Computed values

Task: estimate the r2SCAN + spin-orbit coupling result for holes in copper titanium selenide Cu4TiSe4 in #121 (remark: The undoped crystal's own electrons and holes change the coefficient by 10 μV/K or more up to 10¹⁸ per cm³ at 900 K, and the second set's often at heavier doping and lower temperature too. Those values hang on the gap, and on giving electrons and holes the same relaxation time. r2SCAN usually makes a gap too narrow. HSE06 gives these bands a gap of 2.05 eV).
Answer: thermoelectric power at 900 K and a carrier density of 1e+18 cm⁻³ 790 uV/K, thermoelectric power at 900 K and a carrier density of 1e+19 cm⁻³ 638 uV/K, thermoelectric power at 900 K and a carrier density of 1e+20 cm⁻³ 441 uV/K and thermoelectric power at 900 K and a carrier density of 1e+21 cm⁻³ 246 uV/K

Task: estimate the HSE06 + spin-orbit coupling result for electrons in barium titanium oxide Ba3TiO5 in #140.
Answer: thermoelectric power at 900 K and a carrier density of 1e+18 cm⁻³ -741 uV/K, thermoelectric power at 900 K and a carrier density of 1e+19 cm⁻³ -543 uV/K, thermoelectric power at 900 K and a carrier density of 1e+20 cm⁻³ -345 uV/K and thermoelectric power at 900 K and a carrier density of 1e+21 cm⁻³ -149 uV/K